1. MoNiSn [P63/mmc]: PBEsol elastic constant C33 327.3 GPa, elastic constant C44 75.70 GPa, Drude plasma energy (mean over directions) 3.913 eV, Drude plasma energy (in the basal plane) 3.925 eV, Drude plasma energy (along c) 3.889 eV, resistivity times mean free path, ρλ (mean over directions) 9.546 10⁻¹⁶ Ω m²
2. Al2 Ga3 P2 Sb3 [R3m]: PBEsol elastic constant C33 126.1 GPa, elastic constant C44 30.86 GPa, Poisson's ratio (Hill average) 0.265, Vickers hardness (empirical estimate) 5.180 GPa, longitudinal speed of sound in a polycrystal 4.857 km/s, transverse speed of sound in a polycrystal 2.746 km/s
3. C1 N5 Ta6 [P-6m2]: PBEsol elastic constant C33 852.9 GPa, elastic constant C44 228.5 GPa, Poisson's ratio (Hill average) 0.217, longitudinal speed of sound in a polycrystal 6.715 km/s, transverse speed of sound in a polycrystal 4.037 km/s, elastic Debye temperature 602.8 K
4. O6 Ta3 Zr1 [R-3]: PBEsol elastic constant C33 232.2 GPa, elastic constant C44 83.28 GPa, highest zone-centre vibration of the computed cell 764.0 cm⁻¹, Poisson's ratio (Hill average) 0.307, longitudinal speed of sound in a polycrystal 5.144 km/s, transverse speed of sound in a polycrystal 2.713 km/s
5. BaMg2Cu2 [I4/mmm]: PBEsol elastic constant C33 63.95 GPa, elastic constant C44 19.95 GPa, Drude plasma energy (mean over directions) 4.894 eV, Drude plasma energy (in the basal plane) 4.792 eV, Drude plasma energy (along c) 5.090 eV, resistivity times mean free path, ρλ (mean over directions) 13.42 10⁻¹⁶ Ω m²
6. HfTi2InC [P4/mmm]: PBEsol elastic constant C33 330.8 GPa, elastic constant C44 73.33 GPa, Poisson's ratio (Hill average) 0.252, longitudinal speed of sound in a polycrystal 5.792 km/s, transverse speed of sound in a polycrystal 3.335 km/s, elastic Debye temperature 438.9 K
7. S4 Sn3 Te2 [P-3m1]: rVV10 elastic constant C33 34.59 GPa, elastic constant C44 7.57 GPa, Poisson's ratio (Hill average) 0.317
8. InGaS2 [I4/mcm]: PBEsol elastic constant C33 110.6 GPa, elastic constant C44 23.74 GPa, Poisson's ratio (Hill average) 0.232, longitudinal speed of sound in a polycrystal 3.963 km/s, transverse speed of sound in a polycrystal 2.343 km/s, elastic Debye temperature 274.8 K
9. Br6 Mg1 Rb1 Sc1 [P312]: PBEsol elastic constant C33 14.08 GPa, elastic constant C44 5.79 GPa, Poisson's ratio (Hill average) 0.312, longitudinal speed of sound in a polycrystal 2.590 km/s, transverse speed of sound in a polycrystal 1.355 km/s, elastic Debye temperature 138.8 K
10. Bi1 Ca2 Hg1 N1 [P4/mmm]: HSE06 elastic constant C33 97.93 GPa, elastic constant C44 41.82 GPa, Poisson's ratio (Hill average) 0.278, longitudinal speed of sound in a polycrystal 3.758 km/s, transverse speed of sound in a polycrystal 2.083 km/s, elastic Debye temperature 245.3 K
11. Au1 Cu1 Ge2 La2 [P-6m2]: PBEsol elastic constant C33 99.92 GPa, elastic constant C44 45.45 GPa, Drude plasma energy (mean over directions) 1.774 eV, Drude plasma energy (in the basal plane) 2.104 eV, resistivity times mean free path, ρλ (mean over directions) 64.05 10⁻¹⁶ Ω m², resistivity times mean free path, ρλ (in the basal plane) 47.90 10⁻¹⁶ Ω m²
12. Ge1 Si2 [I-4m2]: r2SCAN elastic constant C33 154.8 GPa, elastic constant C44 80.13 GPa, Poisson's ratio (Hill average) 0.203, Vickers hardness (empirical estimate) 9.985 GPa, longitudinal speed of sound in a polycrystal 7.207 km/s, transverse speed of sound in a polycrystal 4.402 km/s
13. KLi2Bi [R-3m]: PBEsol elastic constant C33 17.65 GPa, elastic constant C44 6.49 GPa, Poisson's ratio (Hill average) 0.175, longitudinal speed of sound in a polycrystal 2.907 km/s, transverse speed of sound in a polycrystal 1.825 km/s, elastic Debye temperature 195.6 K
14. Cl1 F1 I1 Lu1 [R3m]: rVV10 elastic constant C33 33.92 GPa, elastic constant C44 7.82 GPa, Poisson's ratio (Hill average) 0.306
15. Ir1 Ta2 Ti3 [R-3m]: PBEsol elastic constant C33 330.9 GPa, elastic constant C44 94.61 GPa, Poisson's ratio (Hill average) 0.315, longitudinal speed of sound in a polycrystal 5.026 km/s, transverse speed of sound in a polycrystal 2.612 km/s, elastic Debye temperature 343.7 K
16. Ga3 Ru2 Y1 [P6/mmm]: PBEsol elastic constant C33 293.3 GPa, elastic constant C44 68.68 GPa, Drude plasma energy (mean over directions) 3.901 eV, Drude plasma energy (in the basal plane) 3.462 eV, Drude plasma energy (along c) 4.657 eV, resistivity times mean free path, ρλ (mean over directions) 11.79 10⁻¹⁶ Ω m²